Calculations on InGaAl2As2Sb2 (Fmm2) with r²SCAN+D3(BJ) (remark: doubtful: it includes the strain energy of another functional's geometry) yield an energy relative to the composition-weighted average of GaAlAsSb and InAlAsSb in their Pmm2 forms of -0.836 meV/atom.